[r²SCAN+rVV10//rev-vdW-DF2] carbon adatom layer on the silicon-terminated (112) surface of the tetragonal polymorph of MoSi2, surface cell area 1.24 nm² (remark: not checked against measurements; the surface itself rearranges; at best metastable in rev-vdW-DF2): mean formation energy per adsorbate (8.1 per nm², against CH4(g) and H2(g)) = 2.58 eV
[RPBE//rev-vdW-DF2] atomic nitrogen adsorbed as a layer on Si-terminated NiSi2(111), surface cell area 1.15 nm² (remark: not checked against measurements; the surface itself rearranges; may be far too high, as forms that rebuild the surface were set aside): mean formation energy per adsorbate (9.5 per nm², against N2(g)) = 0.18 eV
[RPBE//rev-vdW-DF2] CHC* on Si/Ti-terminated Ti5Si3(0001), surface cell area 1.44 nm² (remark: not checked against measurements; the surface itself rearranges; a forced packing, past saturation; its magnetic state may differ from rev-vdW-DF2's; the program warned about an electronic state): mean formation energy per adsorbate (9.0 per nm², against CH4(g) and H2(g)) = 3.85 eV
[optB88-vdW//rev-vdW-DF2] N(CH3)2 adlayer on the Al-terminated Al3Ta (110) facet, surface cell area 1.4 nm² (remark: not checked against measurements; lies above a mixture of thinner and denser layers in rev-vdW-DF2): mean formation energy per adsorbate (5.0 per nm², against CH4(g), NH3(g) and H2(g)) = 1.02 eV
[r²SCAN+rVV10//rev-vdW-DF2] CH3CH(CH2)CH3* on Al/Sc-terminated Al3Sc(111), surface cell area 1.16 nm² (remark: not checked against measurements; the surface itself rearranges; a forced packing, past saturation): mean formation energy per adsorbate (6.0 per nm², against CH4(g) and H2(g)) = 3.27 eV
[r²SCAN+rVV10//rev-vdW-DF2] an adlayer of atomic Cl on Ni/Si-terminated NiSi(010) (axes b < a < c), 1.16 nm² cell (remark: not checked against measurements): mean formation energy per adsorbate (0.9 per nm², against Cl2(g)) = -2.46 eV, mean formation energy per adsorbate (3.5 per nm², against Cl2(g)) = -2.46 eV, mean formation energy per adsorbate (5.2 per nm², against Cl2(g)) = -2.41 eV, mean formation energy per adsorbate (6.9 per nm², against Cl2(g)) = -2.25 eV, mean formation energy per adsorbate (8.7 per nm², against Cl2(g)) = -2.10 eV, mean formation energy per adsorbate (10.4 per nm², against Cl2(g)) = -1.90 eV
[optB88-vdW//rev-vdW-DF2] BH/Ni(111), surface cell area 0.85 nm² (remark: not checked against measurements): mean formation energy per adsorbate (1.2 per nm², against BH3(g) and H2(g)) = -1.39 eV, mean formation energy per adsorbate (4.7 per nm², against BH3(g) and H2(g)) = -1.44 eV, mean formation energy per adsorbate (7.1 per nm², against BH3(g) and H2(g)) = -1.45 eV, mean formation energy per adsorbate (9.4 per nm², against BH3(g) and H2(g)) = -1.46 eV, mean formation energy per adsorbate (11.8 per nm², against BH3(g) and H2(g)) = -1.42 eV, mean formation energy per adsorbate (14.2 per nm², against BH3(g) and H2(g)) = -1.35 eV
[RPBE//rev-vdW-DF2] an adlayer of RuCp on Ru(10-15), 1.35 nm² cell (remark: not checked against measurements; at best metastable in rev-vdW-DF2): mean formation energy per adsorbate (3.7 per nm², against Ru(s), CH4(g) and H2(g)) = 6.47 eV
[r²SCAN+rVV10//rev-vdW-DF2] adsorbed CH3O on Si-terminated PtSi(011), with lattice axes ordered b < a < c, surface cell area 1.58 nm² (remark: not checked against measurements; the surface itself rearranges): mean formation energy per adsorbate (5.7 per nm², against CH4(g), H2O(g) and H2(g)) = -0.47 eV, mean formation energy per adsorbate (6.3 per nm², against CH4(g), H2O(g) and H2(g)) = -0.33 eV
[r²SCAN+rVV10//rev-vdW-DF2] OH-covered N-terminated ε-TaN(10-11) surface, surface cell area 1.12 nm² (remark: not checked against measurements; the surface itself rearranges; at best metastable in rev-vdW-DF2; a forced packing, past saturation): mean formation energy per adsorbate (14.3 per nm², against H2O(g) and H2(g)) = -1.03 eV
[rev-vdW-DF2] an adlayer of Cp on Si-terminated C49-TiSi2(021) (axes a < c < b), 1.36 nm² cell (remark: not checked against measurements; the surface itself rearranges): mean formation energy per adsorbate (3.7 per nm², against CH4(g) and H2(g)) = 5.56 eV
[RPBE//rev-vdW-DF2] an adlayer of atomic P on Ir(111), 1.03 nm² cell: mean formation energy per adsorbate (1.0 per nm², against PH3(g) and H2(g)) = -1.91 eV, mean formation energy per adsorbate (3.9 per nm², against PH3(g) and H2(g)) = -1.83 eV, mean formation energy per adsorbate (5.8 per nm², against PH3(g) and H2(g)) = -1.67 eV, mean formation energy per adsorbate (7.8 per nm², against PH3(g) and H2(g)) = -1.47 eV, mean formation energy per adsorbate (9.7 per nm², against PH3(g) and H2(g)) = -1.21 eV, mean formation energy per adsorbate (11.6 per nm², against PH3(g) and H2(g)) = -0.91 eV